Computed values

Formula, Symmetry, System, Theory, Remark, Result
clean TiN(100), -, "C atom (in C3H5O2; bonded to 2 H and 2 C) of reacted EtCOOH (split into C3H5O2 (on Ti) and H (on Ti)), surface coverage 0.86 nm⁻²", r2SCAN on r2SCAN+rVV10 geometries, "other products may be lower; the hole is probably overscreened in this small cell; a charge-transfer final state, so the main line may lie higher", "Bader charge on core-ionised C, counting the hole's positive charge -1.08 e; change in adsorbate Bader electron population from the ground state to the core-hole state (overestimates electron transfer) 0.52"
a-InGaZnO (In:Ga:Zn = 1:3:6), -, "Zn atom (bonded to 5 O at 2.02 to 2.31 Å), defect-free, melt-quenched sample 1", LAK on r2SCAN geometries, such values missed their lab check; a learned potential made the glass, ⁶⁷Zn NQCC (C_Q) -17.1 MHz
wurtzite OZn, -, "manganese at the zinc position (Mn_Zn), charge +2, spin 3/2, about Cs symmetry, nucleus: Mn with 4 O at 1.77 to 1.82 Å, part of the defect and with the most spin", PBEsol on HSE06 geometries, not checked against measurements, nuclear quadrupole coupling constant of ⁵⁵Mn 68.5 MHz
bare C54 TiSi2(001) surface, -, "reaction Mo(C6H6)2 → C12H11Mo* + H* (by C-H scission), A = 1.57 nm² per cell", RPBE//r2SCAN+rVV10, "r2SCAN+rVV10 missed its lab check on barriers; a lower, reacted state exists; the saddle may be that of another motion; the slab has a lower form", activation barrier relative to the adsorbed state 1.74 eV
gas-phase reaction InH2(OH) → InH2 + OH, -, -, a collision-limit estimate on PBE0-D3(BJ), not checked against measurements, log₁₀ of the upper-bound high-pressure-limit rate coefficient in s⁻¹ at 200 °C -23.8; log₁₀ of the upper-bound high-pressure-limit rate coefficient in s⁻¹ at 300 °C -16.6; log₁₀ of the upper-bound high-pressure-limit rate coefficient in s⁻¹ at 400 °C -11.6
hexagonal La2O3, -, "nitrogen at the oxygen position (N_O), lattice site of multiplicity 1 and Wyckoff letter a, bonded to 6 La and 6 O, bond lengths averaging 2.94 Å", HSE06 hybrid DFT, not checked against measurements, emission bandwidth at 300 K for electron capture by a center of charge 0 0.59 eV
the reaction CH2* → CH* + H* on Hf/N-terminated HfN(100), -, -, RPBE//rev-vdW-DF2, the program warned about an electronic state, activation energy from the adsorbed reactant 1.83 eV
(CH3)2NNH2* → N(CH3)2* + NH2* on the Mo/N-terminated β-Mo2N(001) surface, -, -, harmonic transition-state theory on rev-vdW-DF2, this method missed its lab check on barriers, "lg(k_fwd/s⁻¹) at 200 °C 11.6; lg(k_fwd/s⁻¹) at 300 °C 11.9; lg(k_fwd/s⁻¹) at 400 °C 12.1; log10 of the reverse rate constant in s⁻¹ at 300 °C, per site at unit coverages -4.9; log10 of the reactive sticking probability at 300 °C 0.0"
w-Al0.75Sc0.25N:Ga with Ga at 16.7% of cation sites, -, "σ = 0, Al28Sc12Ga8N48 SQS (one configuration), homogeneous P reversal, wurtzite → h-BN-like → inverted wurtzite", r2SCAN+rVV10, -, average volume per cation in the transition-state structure 21.62 Å3; c/a ratio at the transition state 1.275; calculated bandgap (at the transition state) 2.32 eV
missing O atom near the interface of amorphous Al2O3 with amorphous InGaZnO4, -, "1.4 Å into the amorphous Al2O3 from interface 2, total charge 0, reaction: the O vacancy + H2 → 2 H on its cations", HISS, one path at one site in one model; not checked against measurements, "forward energy barrier 1.40 eV; Ea,rev 2.24 eV; EFS − EIS -0.84 eV"
amorphous InGaO_x (In/Ga = 1/2), -, "In atom (bonded to 4 O and 1 H; to 5 O without the defect; 1.98 Å from the defect) at an O vacancy holding one H (charge +1; as H on metal; the missing O was bonded to 4 In; nearest metals In at 2.1 Å, In at 2.2 Å, In at 2.3 Å, Ga at 3.3 Å and In at 3.6 Å)", r2SCAN meta-GGA, "such values missed their lab check, which had only other elements; a learned potential made the glass", ¹¹⁵In quadrupole coupling C_Q (eQV_zz/h) -368 MHz; asymmetry parameter of the nuclear quadrupole interaction 0.24
"bare CoSi2(111), ending in a Si-Co-Si trilayer", -, "C atom (in CH3AlCl; bonded to 3 H and Al) of reacted AlMe2Cl (split into CH3AlCl (on Co and Si) and CH3 (on Si)), coverage 0.91 per nm²", r2SCAN on r2SCAN+rVV10 geometries, other products may be lower, "net Bader charge of the carbon atom in the ground state -0.72 e; Bader charge on core-ionised C, counting the hole's positive charge -1.37 e; change in adsorbate Bader electron population from the ground state to the core-hole state (overestimates electron transfer) 0.55"
SiC, F-43m, "interstitial Li at the intrinsic stacking fault on (111), charge +1, relative to its lowest site in the bulk on the polar fault's lower-energy side", r2SCAN (VASP), not checked against measurements; uncertain by about 0.01 eV from the potential step across the fault, "site energy at 1.1 Å from the fault center toward the anion face, next to 3 C 0.362 eV; E_site (1.4 Å from the fault midplane toward the cation face, neighbors: 3 C) 0.241 eV; relative energy of the site coordinated by 4 Si and 6 C atoms, 3.5 Å from the fault centre towards the cation-terminated face 1.408 eV; site energy at 3.5 Å from the fault center toward the anion face, next to 4 C 0.234 eV; E_site (4.1 Å from the fault midplane toward the cation face, neighbors: 4 C) 0.002 eV; site energy E_site for a position adjacent to 4 Si and 6 C, offset 4.1 Å from the middle of the fault toward the anion-polar face 1.645 eV"
"Gd,Ta co-doped antipolar orthorhombic Pbca ZrO2 with 6.25% Gd and 6.25% Ta on the cation sites", -, "zero pressure, one Zr28Gd2Ta2O64 SQS", r2SCAN+rVV10, -, volume per cation 33.86 Å3
InGaZnO4, P2/m, "F on O's site, Ga and Zn ordered in rows, charge +1, on the O site with 1 Zn at 1.98 Å and 3 In at 2.15 to 2.17 Å, atom: Zn with 4 O at 1.94 to 2.15 Å and 1 F at 2.15 Å, 2.2 Å from the defect", r2SCAN ΔSCF, "such values missed their lab check, which had only other elements", ΔEB(Zn 2p) relative to the perfect crystal 0.57 eV; initial-state Zn 2p binding-energy shift with respect to the pristine crystal 0.50 eV; screening contribution to the Zn 2p binding-energy shift with respect to the pristine crystal 0.07 eV
a free-standing (101) film of 6 cation layers cut from tetragonal (P42/nmc) HfO2, -, "indexed on a 3.6 × 3.6 × 5.2 Å cell, bare, doped with 2 Nd for Hf and 1 O vacancy per 45 Å² cell, dopants in the second cation layer", LDA on r2SCAN+rVV10 geometries, not checked against measurements; the doped film is only metastable, "solution energy (taking up hexagonal Nd2O3 and giving off monoclinic HfO2) -0.615 eV per Nd; vacuum-level step change ΔΔE_vac (doped minus undoped, dopant side minus opposite side) -1.23 eV"